First-principles data

1. 4H-silicon carbide, Mg atom occupying a Si lattice site adjacent to a B atom occupying a Si lattice site, 4H polytype, charge -1, spin 1, on the quasi-cubic site of Si and the quasi-cubic site of Si, about C1 symmetry, nucleus: Mg with 4 C at 2.08 to 2.16 Å, part of the defect, 2.16 Å from the atom with the most spin: HSE06 hybrid DFT (remark: the ground state is unsure) quadrupole coupling eQVzz/h of ²⁵Mg -13.4 MHz, field-gradient asymmetry η 0.44, net spin on the atom (in its Voronoi cell) 0.114 electrons, net s spin on the atom (in its PAW sphere) -0.002 electrons, net p spin on the atom (in its PAW sphere) 0.035 electrons, net d spin on the atom (in its PAW sphere) 0.013 electrons
2. Ti(N(CH3)2)2Cl2 adsorbed on Si-terminated C54-TiSi2(111) precovered with 8.8 Si per nm², A = 1.36 nm²: rev-vdW-DF2 net Bader charge on the adsorbate -0.25 e, work function change on adsorption -0.58 eV, highest harmonic wavenumber of the adsorbate 3036 cm-1
3. (0001)-oriented beta-Si₃N₄ with surface concentrations of 6.0 NH₂/nm2 and 6.0 NH/nm2, reaction N-H* + As(NMe2)3 → N-As(NMe2)2* + HNMe2 (first ligand exchange), simulation cell of area 1.50 nm²: transition-state theory on HSE06-D3(BJ)//r²SCAN+rVV10 (remark: r2SCAN+rVV10 missed its lab check on barriers) log10 of the rate constant of crossing the barrier in s⁻¹ (from the adsorbed state, 100 °C) -5.6, log10 of the rate constant of crossing the barrier in s⁻¹ (from the adsorbed state, 200 °C) -1.8, log10 of the rate constant of crossing the barrier in s⁻¹ (from the adsorbed state, 300 °C) 0.7, log10 of the rate constant of crossing the barrier in s⁻¹ (from the adsorbed state, 400 °C) 2.4
4. amorphous indium gallium zinc oxide with an atomic ratio of In:Ga:Zn = 2:1:2, O atom (bonded to 3 In; 3.10 Å from the defect) at an O vacancy holding one H (charge +1; as H on metal; the missing O was bonded to 1 In, 1 Ga and 1 Zn; nearest metals Ga at 1.7 Å, In at 2.3 Å, Zn at 2.4 Å, In at 3.3 Å and Zn at 3.3 Å): HSE06 on r²SCAN geometries (remark: such values missed their lab check; a learned potential made the glass) quadrupole coupling C_Q of ¹⁷O 4.41 MHz
5. dissociation of adsorbed Si₂H₆ into SiH₃SiH₂* and H* on Si-terminated Mo₃Si(110) bearing 3.7 PF₃ per nm², A = 1.35 nm²: RPBE//rev-vdW-DF2 (remark: the layer rearranges into a higher form than its reference, and a lower one may exist; the reactant is unbound in this method, so this means little) activation barrier from the adsorbed reactant 0.13 eV
6. V_Ga near the interface of HfO₂ with the (110) face of GaAs, 3.3 Å into the GaAs from interface 2, lower (110) GaAs surface against HfO₂, 4 As nearest neighbours: HSE06 hybrid DFT (remark: one site in one model; a metastable level; a broken-symmetry spin state; this method missed its lab check) vertical level above valence band of GaAs (charge -1 to -2) 0.66 eV, relaxation energy after the vertical transition (charge -1 to -2) 0.33 eV, vertical level above valence band of GaAs (charge -2 to -1) 0.15 eV, relaxation energy after the vertical transition (charge -2 to -1) 0.18 eV, mass-weighted displacement ΔQ between the charge states (-1/-2) 4.8 amu^½ Å
7. aqueous cleavage of the Si-O bond of Si(OH)3-OSO2OH (a cluster model of SiO2 in sulfuric acid) by water (helped by NH3), with 3 extra explicit water molecules and 1 M etchant, via an associative route: PBE0-D3(BJ)/SMD//B3LYP-D4 (remark: this method missed its lab check) Gibbs energy of the reactant complex relative to the separated reactants (25 °C) -101.1 kJ/mol, Gibbs energy of the first transition state relative to the separated reactants (Si-O forms, 25 °C) -64.9 kJ/mol, Gibbs energy of the intermediate relative to the separated reactants (adduct, 25 °C) -80.4 kJ/mol, Gibbs energy of the second transition state relative to the separated reactants (Si-O breaks, 25 °C) -64.7 kJ/mol, Gibbs energy of the product complex relative to the separated reactants (25 °C) -107.3 kJ/mol
8. NH3 adsorbed on Ir(111) precovered with 2.5 Me-amd per nm², 1.61 nm² cell, Me-amd: N,N'-dimethylacetamidinate: r²SCAN+rVV10//rev-vdW-DF2 (remark: the same calculation in rev-vdW-DF2 missed its lab check on clean surfaces) adsorption energy (negative if bound) -0.95 eV
9. Cu₂O(111) (clean surface), C atom (bonded to 3 H and Si; one of 3 alike) of intact adsorbed SiMe3(NMe2), adsorbed at an areal density of 0.81/nm²: r²SCAN ΔSCF on r²SCAN+rVV10 geometries (remark: not checked against measurements; another termination may be more stable; the surface is metastable, as it has a lower form) core-level C 1s binding-energy shift (relative to C bonded to 3 H and Si in gaseous SiMe3(NMe2)) -0.20 eV, initial-state part of the C 1s shift (relative to C bonded to 3 H and Si in gaseous SiMe3(NMe2)) 1.30 eV, final-state (screening) part of the C 1s shift (relative to C bonded to 3 H and Si in gaseous SiMe3(NMe2)) -1.50 eV
10. reaction Al(MeCp)Cl* → AlCl* + (MeCp)* on Al-terminated D023-ZrAl3(110): r²SCAN+rVV10//rev-vdW-DF2 (remark: the same calculation in rev-vdW-DF2 missed its lab check) activation barrier from the adsorbed reactant 0.46 eV
11. sphalerite (zinc sulphide), Pd atom occupying a Zn lattice site: DD-RSH-CAM zero phonon line (hole capture at charge -1) 2.08 eV, relaxation energy (hole capture at charge -1) 0.35 eV, mean phonon energy (hole capture at charge -1) 29 meV, lower bound on the Huang Rhys factor (hole capture at charge -1) 12.1, classical barrier to nonradiative capture (hole capture at charge -1) 2.19 eV, emission peak if radiative (hole capture at charge -1) 1.74 eV
12. a Ge dangling bond (backed by three Ge) near the interface of nitrided GeO2 on Ge(001), 0.9 Å into the Ge from interface 2, total charge 0, reaction: Ge• + H2 → Ge-H + H: r2SCAN meta-GGA (remark: one path at one site in one model; not checked against measurements) reaction energy from separated reactants to separated products 1.76 eV
13. hydroxylated monoclinic ZrO2(-111), with 4.5 bridging OH per nm², Cl atom (bonded to Ti; one of 2 alike) of intact adsorbed TiCl4, coverage 0.75 per nm²: r²SCAN ΔSCF on r²SCAN+rVV10 geometries (remark: not checked against measurements; a bond of the surface opens) core-level Cl 2p3/2 binding-energy shift (relative to Cl bonded to Ti in gaseous TiCl4) -3.19 eV, initial-state part of the Cl 2p3/2 shift (relative to Cl bonded to Ti in gaseous TiCl4) -1.98 eV, final-state (screening) part of the Cl 2p3/2 shift (relative to Cl bonded to Ti in gaseous TiCl4) -1.21 eV
14. a 3-atom Sn cluster on bare TiC(100), lowest form found, unreacted with the surface: DFT (PBEsol) (remark: the same calculation in r2SCAN+rVV10 missed its lab check) binding energy per atom against isolated adatoms (positive if bound) 0.82 eV, energy to detach one atom as an isolated adatom 1.20 eV
15. product-complex minimum on the gas-phase potential energy surface for the protolysis NbH₃Cl₂ + H₂ → NbH₄Cl + HCl, singlet state: ωB97M-V//ωB97X-D3(BJ) (remark: not checked against measurements) enthalpy at 298 K relative to the separated reactants 147.5 kJ/mol
16. amorphous Ga-Zn oxide (Ga:Zn = 2:1), Ga atom (bonded to 6 O at 1.93 to 2.17 Å), defect-free, quenched sample 6: r²SCAN with semicore states (remark: such values missed their lab check; a learned potential made the glass) quadrupole coupling C_Q of ⁷¹Ga 22.6 MHz